Simulation summary

Formula & Space group & Theory & Result & experimental value \\
\hline
rhombohedral I$_6$K$_2$O$_{18}$Ti & R$\bar{3}$, no. 148 & r2SCAN & convex hull distance ΔE$_{hull}$ 0.0 meV/atom; cohesive energy 3.31 eV per atom; mass density 4.66 g/cm^3; ΔH$_f$ (incl. SOC) -0.890 eV per atom & density = 4.69 g/cm³ (calculated from X-ray cell, X-ray diffraction) \\
Pt$_2$Ba$_5$ & C2/c, No. 15 & r2SCAN & ⟨q$_{Bader}$⟩(Ba) 0.80 e; ⟨q$_{Bader}$⟩(Pt) -2.00 e & - \\
In$_4$Cl$_3$F & Pmn2$_1$, No. 31 & r2SCAN+rVV10 & atomic volume 27 Å3/atom & - \\
CdBaO$_2$ & Pnma, No. 62 & r2SCAN shifted to the HSE06 gap & calculated optical absorption onset relative to E$_g$ 0.48 eV; optical absorption edge at 10 μm⁻¹ (direct transitions only) 3.69 eV; coefficient of direct absorption for 589 nm light 0.00 per μm; theoretical maximum power conversion efficiency of a 0.5 μm thick solar cell from direct absorption 6.8 % & - \\
Sn$_4$In$_2$NiSc$_2$ & Cmmm, No. 65 & r2SCAN & electric field gradient V$_{zz}$ at Sc -0.12 ×10²¹ V/m²; EFG asymmetry parameter η at the Sc site 0.26; magnitude of the Sc quadrupole coupling constant 0.646 MHz; max. NQR freq. (Sc) 0.137 MHz; electric field gradient V$_{zz}$ at Ni -0.56 ×10²¹ V/m²; EFG asymmetry parameter η at the Ni site 0.32 & - \\
CsNa2MoF6 & P21/c & r2SCAN+U & atomic volume 17 Å3/atom & - \\
rock-salt holmium bismuthide & - & r2SCAN+rVV10 & avg. Bader vol. (Ho) 18.3 Å^3; avg. Bader vol. (Bi) 42.4 Å^3 & - \\
Al$_8$Au$_3$Ca$_3$ & C2/m, No. 12 & r2SCAN & ε″ (interband, 3 eV) 15; ε″ (interband, 5 eV) 4.7 & - \\
Al$_5$CuTe$_8$ & C2, No. 5 & r2SCAN+rVV10 & bulk modulus 38 GPa & - \\
Zr$_3$FeCu$_2$S$_8$ & R$\bar{3}$m, No. 166 & r2SCAN + SOC & MAE per unit volume -0.48 MJ/m³; magnetic anisotropy ΔE -0.83 meV per magnetic atom & - \\
Al$_3$Ag$_2$Y$_2$ & Cmcm, No. 63 & r2SCAN & electric field gradient V$_{zz}$ at Ag -6.29 ×10²¹ V/m²; EFG asymmetry parameter η at the Ag site 0.12 & - \\
Au$_6$Pd$_2$Zr & C2/m, No. 12 & r2SCAN & ρλ figure of merit along the worst transport axis 19.1 ×10⁻¹⁶ Ω m² & - \\
Ag$_2$Na$_3$Cl$_6$ & R$\bar{3}$m, No. 166 & r2SCAN+rVV10 & Ag magnetic moment 0.21 μ_B & - \\
IrW$_2$Ta$_3$ & P4/mmm, No. 123 & r2SCAN & ratio of absorption cross-section to particle volume for a small sphere suspended in water at wavelengths of 400 to 700 nm 13 μm²/μm³; ratio of absorption cross-section to particle volume for a small sphere suspended in water at wavelengths of 700 to 1350 nm 3.4 μm²/μm³ & - \\
2H-LaBr2 & P63/mmc & r2SCAN+rVV10 shifted to the HSE06 gap & ordinary-ray index of refraction at a wavelength of 589 nm 3.94; index of refraction for c-polarized light (589 nm) 2.28 & - \\
Ca$_2$Rb$_3$H$_7$ & I4/mmm, No. 139 & r2SCAN & calculated E$_g$ 3.7 eV & - \\
Al2Se2IBr & Cm & r2SCAN+rVV10 & effective mass of electrons along the crystallographic b axis 0.17 m_0; electron m* (∥ c) 1.0 m_0 & - \\
NiAgF$_3$ & R$\bar{3}$, No. 148 & r2SCAN+U & convex hull distance ΔE$_{hull}$ 39 meV/atom; mass density 5.52 g/cm^3 & - \\
ZrTe2 & C2/m & r2SCAN+rVV10 & CIE 1976 lightness 73; CIELAB a* 1; b* 11; C* value in CIELAB color space 11 & - \\
Ba$_3$Se$_2$O$_6$I$_2$ & C2/c, No. 15 & r2SCAN & atomic volume 24 Å3/atom & - \\
Ni3Cr10O18 & P-3 & r2SCAN+U & m*$_{DOS}$ (electrons) 9.4 m_0; N$_C$ (300 K) 7.2e+20 cm^-3; CB1–CB2 separation within the CBM spin channel 0.00 eV; hole effective mass m$_p$* 21 m_0; density of states effective mass of holes 13 m_0; valence band effective density of states N$_v$ at room temperature 1.1e+21 cm^-3 & - \\
Co$_4$MoTa & F$\bar{4}$3m, No. 216 & r2SCAN & avg. Bader vol. (Ta) 14.0 Å^3; avg. Bader vol. (Mo) 15.4 Å^3; avg. Bader vol. (Co) 11.6 Å^3 & - \\
PdNi$_4$La & Cmmm, No. 65 & r2SCAN & ⟨q$_{Bader}$⟩(La) 1.52 e; ⟨q$_{Bader}$⟩(Ni) -0.22 e; ⟨q$_{Bader}$⟩(Pd) -0.66 e & - \\
MgRh2Cu & C2/m & r2SCAN & ⟨q$_{Bader}$⟩(Mg) 1.58 e; ⟨q$_{Bader}$⟩(Rh) -0.72 e; ⟨q$_{Bader}$⟩(Cu) -0.15 e & - \\
NiAl2GeO6 & R3 & r2SCAN+U & Ni 3d orbital occupancy per atom 8.2; occupied Ni 3d band centre relative to the VBM -2.23 eV; Al 3p orbital occupancy per atom 0.7; occupied Al 3p band centre relative to the VBM -4.47 eV; Ge 4s orbital occupancy per atom 0.6; occupied Ge 4s band centre relative to the VBM -7.97 eV & - \\
GeN$_2$H$_6$F$_4$ & P2$_1$/c, No. 14 & r2SCAN+rVV10 shifted to the HSE06 gap & optical absorption edge at 1 μm⁻¹ (direct transitions only) 8.15 eV; calculated optical absorption onset relative to E$_g$ 0.09 eV; optical absorption edge at 10 μm⁻¹ (direct transitions only) 9.03 eV; coefficient of direct absorption for 589 nm light 0.00 per μm; theoretical maximum power conversion efficiency of a 0.5 μm thick solar cell from direct absorption 0.0 % & - \\
La2Mg4PdAu & Amm2 & r2SCAN & elastic tensor component C$_{11}$ 75.1 GPa; elastic tensor component C$_{12}$ 49.3 GPa; elastic tensor component C$_{13}$ 31.6 GPa; elastic tensor component C$_{22}$ 78.4 GPa; elastic tensor component C$_{23}$ 46.4 GPa; elastic tensor component C$_{33}$ 98.1 GPa & - \\
SnAl$_2$Mg$_5$ & I4/mcm, No. 140 & r2SCAN & unscreened free-carrier plasma energy ħω_p 5.24 eV; minimum unscreened plasma energy over polarizations 4.99 eV; energy of the lowest-lying plasmon 12.63 eV; quasi-static Q$_{LSPR}$ (−ε$_1$/ε$_2$) at 633 nm 0.89; solar absorptance α$_s$ (opaque) 22 %; luminous transmittance of a 10 nm thick film 16 % & - \\
TiCeSbO$_6$ & P312, No. 149 & HSE06 & magnitude of the largest Ce magnetic moment within atomic spheres 0.95 μ_B & - \\
PtLuGe & Pnma, No. 62 & r2SCAN & ρλ figure of merit along the worst transport axis 28.5 ×10⁻¹⁶ Ω m² & - \\
YPS & Pnma, No. 62 & r2SCAN & shear modulus G 55.8 GPa; elastic modulus (E) 137 GPa; Poisson ratio 0.23; mass density 4.20 g/cm^3; modulus of hydrostatic compression 85.4 GPa; universal anisotropy index (5G_V/G$_R$ + K$_V$/K$_R$ − 6) 0.36 & - \\
Sn$_2$GaNaBr$_6$ & R3, No. 146 & r2SCAN+rVV10 shifted to the HSE06 gap & ordinary-ray index of refraction at a wavelength of 589 nm 2.34; index of refraction for c-polarized light (589 nm) 2.28 & - \\